{"compound": "HfO2:Sn (12.5 cat%) in the monoclinic P21/c phase", "system": "stress-free, Hf28Sn4O64 SQS supercell, one configuration", "method": "r²SCAN+rVV10", "density [g/cm³]": 9.825, "effective polar phonon frequency [cm-1]": 343}
{"compound": "TaN", "space_group": "P-6m2", "system": "random substitution of nitrogen by hydrogen, c = 11.8/100 per lattice site, or 24% relative to N sites only", "method": "DFT (PBEsol)", "remark": "many defects may have changed form on relaxing; not fully relaxed", "density [g/cm³]": 14.9, "volume change from the perfect crystal with as many sites (uncertain by 0.5 points or more) [%]": 0.5}
{"compound": "Sc-doped tetragonal (P42/nmc) Hf0.5Zr0.5O2 with Sc on 12.5% of cation sites and compensating vacancies on 3.12% of O sites", "system": "+2% biaxial strain relative to the polar phase's (111) plane, lowest-energy orientation for this phase, one Hf14Zr14Sc4O62 SQS cell", "method": "r²SCAN+rVV10", "remark": "the tetragonal cell is distorted, and is tetragonal only on average", "density [g/cm³]": 7.629, "effective polar phonon frequency [cm-1]": 250}
{"compound": "Ga-doped wurtzite Al0.75Sc0.25N with Ga on 16.7% of cation sites", "system": "(0001) film, -1% epitaxial strain, one Al28Sc12Ga8N48 SQS supercell", "method": "r²SCAN+rVV10", "density [g/cm³]": 3.874, "effective polar phonon frequency (perpendicular to c) [cm-1]": 618, "effective polar phonon frequency (along c) [cm-1]": 531}
{"compound": "wurtzite AlN co-doped with Mg on 8.33% of cation sites and O on 8.33% of anion sites", "system": "stress-free, Al44Mg4N44O4 SQS supercell, one configuration", "method": "r²SCAN+rVV10", "density [g/cm³]": 3.240, "effective polar phonon frequency (perpendicular to c) [cm-1]": 662, "effective polar phonon frequency (along c) [cm-1]": 593}
{"compound": "MoSi2", "space_group": "I4/mmm", "system": "random distribution of silicon vacancies, c = 12.2/100 per lattice site, or 18% relative to Si sites only", "method": "DFT (PBEsol)", "remark": "the lattice partly rebuilt itself on relaxing; a cell changed shape, which a film might not allow; not fully relaxed", "density [g/cm³]": 6.22, "volume change from the perfect crystal with as many sites (uncertain by 0.5 points or more) [%]": -4.8}
{"compound": "Ca and Zr co-doped wurtzite AlN (16.7% and 16.7% of cation sites, respectively)", "system": "(0001) film, +2% epitaxial strain, one Al32Ca8Zr8N48 SQS supercell", "method": "r²SCAN+rVV10", "density [g/cm³]": 3.610, "effective polar phonon frequency (perpendicular to c) [cm-1]": 535, "effective polar phonon frequency (along c) [cm-1]": 446}
{"compound": "Ru", "space_group": "P63/mmc", "system": "random distribution of interstitial hydrogen, N_defects/N_sites = 12.0/100", "method": "DFT (PBEsol)", "density [g/cm³]": 12.5, "volume change from the perfect crystal with as many sites (uncertain by 0.5 points or more) [%]": 1.9}
{"compound": "polar orthorhombic (Pca21) ZrO2 with Ta on 12.5% of the cation sites and N on 6.25% of the anion sites", "system": "stress-free, one quasi-random Zr28Ta4O60N4 cell", "method": "r²SCAN+rVV10", "density [g/cm³]": 6.635, "effective polar phonon frequency [cm-1]": 308}
{"compound": "monoclinic (P21/c) ZrO2 with Ba on 3.12% of the cation sites and compensating vacancies on 1.56% of the O sites", "system": "stress-free, one quasi-random Zr31BaO63 cell", "method": "r²SCAN+rVV10", "density [g/cm³]": 5.849, "effective polar phonon frequency [cm-1]": 340}
{"compound": "tetragonal (P42/nmc) ZrO2 with Nb on 12.5% of the cation sites and compensating vacancies on 3.12% of the cation sites", "system": "stress-free, one quasi-random Zr27Nb4O64 cell", "method": "r²SCAN+rVV10", "remark": "the tetragonal cell is distorted, and is tetragonal only on average", "density [g/cm³]": 5.967, "effective polar phonon frequency [cm-1]": 216}
{"compound": "monoclinic (P21/c) ZrO2 where La and Ga occupy 6.25% and 6.25% of the cation sites and compensating vacancies occupy 3.12% of the O sites", "system": "stress-free, Zr28La2Ga2O62 SQS supercell, one configuration", "method": "r²SCAN+rVV10", "density [g/cm³]": 5.825, "effective polar phonon frequency [cm-1]": 310}
{"compound": "monoclinic HfO2, space group P21/c, doped with indium (6.25% of cation sites) and containing 1.56% compensating oxygen vacancies", "system": "-2% biaxial strain relative to the polar phase's (001) plane, lowest-energy orientation for this phase, one Hf30In2O63 SQS cell", "method": "r²SCAN+rVV10", "density [g/cm³]": 10.230, "effective polar phonon frequency [cm-1]": 361}
{"compound": "indium and tantalum co-doped ZrO2, monoclinic P21/c polymorph, 12.5% and 12.5% of cation sites respectively", "system": "stress-free, Zr24In4Ta4O64 SQS supercell, one configuration", "method": "r²SCAN+rVV10", "density [g/cm³]": 6.570, "effective polar phonon frequency [cm-1]": 340}
{"compound": "IrAl", "space_group": "Pm-3m", "system": "random distribution of iridium vacancies, c = 11.8/100 per lattice site, or 24% relative to Ir sites only", "method": "DFT (PBEsol)", "density [g/cm³]": 11.1, "volume change from the perfect crystal with as many sites (uncertain by 0.5 points or more) [%]": -3.0}
{"compound": "tetragonal P42/nmc phase of Hf0.5Zr0.5O2 with Y (6.25% of cation sites) and Ce (3.12% of cation sites), charge-balanced by vacancies on 1.56% of the O sublattice", "system": "stress-free, Zr15Hf14Y2CeO63 SQS supercell, one configuration", "method": "r²SCAN+rVV10", "density [g/cm³]": 8.003, "effective polar phonon frequency [cm-1]": 210}
{"compound": "Eu-doped tetragonal (P42/nmc) Hf0.5Zr0.5O2 with Eu on 6.25% of cation sites and compensating vacancies on 1.56% of O sites", "system": "stress-free, Hf15Zr15Eu2O63 SQS supercell, one configuration", "method": "r²SCAN+rVV10", "density [g/cm³]": 8.252, "effective polar phonon frequency [cm-1]": 213}
{"compound": "La-doped tetragonal (P42/nmc) ZrO2 with La on 6.25% of cation sites and compensating vacancies on 1.56% of O sites", "system": "+2% biaxial strain relative to the polar phase's (111) plane, lowest-energy orientation for this phase, one Zr30La2O63 SQS cell", "method": "r²SCAN+rVV10", "remark": "the tetragonal cell is distorted, and is tetragonal only on average", "density [g/cm³]": 5.978, "effective polar phonon frequency [cm-1]": 232}
{"compound": "monoclinic Hf0.5Zr0.5O2 (P21/c)", "system": "+2% biaxial strain relative to the polar phase's (001) plane, lowest-energy orientation for this phase, one Hf16Zr16O64 SQS cell", "method": "r²SCAN+rVV10", "density [g/cm³]": 7.952, "effective polar phonon frequency [cm-1]": 349}
{"compound": "monoclinic HfO2, space group P21/c, doped with lanthanum (6.25% of cation sites) and containing 1.56% compensating oxygen vacancies", "system": "-2% biaxial strain relative to the polar phase's (001) plane, lowest-energy orientation for this phase, one Hf30La2O63 SQS cell", "method": "r²SCAN+rVV10", "density [g/cm³]": 10.209, "effective polar phonon frequency [cm-1]": 348}
{"compound": "Hf0.5Zr0.5O2:Si (6.25 cat%) in the monoclinic P21/c phase", "system": "+3% biaxial strain relative to the polar phase's (111) plane, lowest-energy orientation for this phase, one Hf15Zr15Si2O64 SQS cell", "method": "r²SCAN+rVV10", "density [g/cm³]": 7.848, "effective polar phonon frequency [cm-1]": 334}
{"compound": "Ru(C6H4F3S)(C5H5) in the solid state", "system": "molecular crystal in the P-1 structure, primitive cell of 2 formula units", "method": "rev-vdW-DF2", "density [g/cm³]": 2.012, "lowest optical phonon wavenumber at Γ [cm-1]": 26}
{"compound": "monoclinic (P21/c) Hf0.5Zr0.5O2 with Mg on 3.12% of the cation sites and compensating vacancies on 1.56% of the O sites", "system": "clamped to the polar phase's (001) plane at -3% biaxial strain, in its own lowest orientation, one quasi-random Zr16Hf15MgO63 cell", "method": "r²SCAN+rVV10", "density [g/cm³]": 8.075, "effective polar phonon frequency [cm-1]": 373}
{"compound": "monoclinic HfO2, space group P21/c, doped with erbium (6.25% of cation sites) and containing 1.56% compensating oxygen vacancies", "system": "+2% biaxial strain relative to the polar phase's (111) plane, lowest-energy orientation for this phase, one Hf30Er2O63 SQS cell", "method": "r²SCAN+rVV10", "density [g/cm³]": 10.363, "effective polar phonon frequency [cm-1]": 338}